DFT results

W2P [I4/mcm], in the W2B lattice | PET-OMat-S (machine-learned potential) | lowest optical phonon frequency at Γ (imaginary shown as negative) 135.9 cm-1
Ag3Au2Zn [P4/mmm] | BLYP | cell volume per atom 19.2 Å³/atom
Mg2KCsAs2 [P4mm] | DFT (r2SCAN) | ΔEf -0.83 eV/atom
AlGa3AsSb2P [Pm] | DFT (PBEsol) | G_Hill 37.38 GPa | VRH Young's modulus 93.62 GPa | highest Γ-point phonon frequency of the simulation cell 403.1 cm-1 | alloy formation enthalpy from the Pmm2 parent compounds Ga3AlAsSb3 and Ga3AlAsP3 16.14 meV/atom | Poisson's ratio (Hill) 0.252 | empirical Vickers hardness estimate 5.645 GPa
ordered Sn0.25Ge0.75S2 [C2/m], in the SnPt3S8 lattice | r²SCAN+D3(BJ) (remark: without LO-TO splitting) | highest optical phonon frequency at Γ 383 cm-1
K2AuCuSe2 [C2/m] | DFT (r2SCAN) | lowest optical phonon frequency at Γ (imaginary shown as negative) 25.03 cm-1 | mean electronic dielectric constant ε∞ 4.776 | polarization-averaged long-wavelength refractive index 2.185
WV [Cmmm] | DFT (r2SCAN) | D(E) averaged from about 0.4 eV below to about 0.4 eV above EF 0.911 states/eV per atom | highest Γ-point phonon frequency of the simulation cell 312.9 cm-1
LiNO2 [Imm2] | DD-PBE0 | computed bandgap 5.83 eV
Si7C [P-4m2], under 10 GPa pressure | DFT (PBEsol) | cell volume per atom 15.9 Å³/atom
Ga4As3Bi [P-43m] | DFT (LDA) | cell volume per atom 24.2 Å³/atom
ordered In0.4Ga0.6Sb [I-4m2] | DFT (PBEsol) | elastic constant C44 32.10 GPa | Poisson's ratio (Hill) 0.274 | empirical Vickers hardness estimate 3.809 GPa | longitudinal wave speed cL in a polycrystal 3.793 km/s | transverse wave speed cT in a polycrystalline solid 2.117 km/s | θD from elastic constants 223.6 K
rock-salt CsF [Fm-3m], +2.25% biaxial strain parallel to (001) | DFT (r2SCAN) | density ρ 4.484 g/cm^3 | avg. NN distance rNN 2.975 Å | shortest F nearest-neighbour distance 2.975 Å | longest F–neighbour distance in the first coordination sphere 3.075 Å | perpendicular strain ε⊥ along the (001) normal -1.063 %; vs measured: unstrained CsF (Fm-3m): density 4.64 g/cm³ (single crystal)
Bi4Rh4TiHf3 [P-43m] | hybrid DFT (HSE06) | ΔEf -0.85 eV/atom
HgCaI2 [R-3m] | mBJ | hole effective mass mh* harmonically averaged over directions 2.916 m_0
InScY2N4 [P4mm], +2% biaxial strain parallel to (001) | SCAN | cell volume per atom 13.8 Å³/atom
AuLiBa2As2 [P-6m2], +2% (10-10) biaxial strain, out-of-plane dimension fixed | DFT (PBEsol) | D(E) averaged from about 0.2 eV below to about 0.2 eV above EF 0.025 states/eV per atom | strain energy per atom 7.072 meV/atom | mean in-plane stress (negative in compression) 2.055 GPa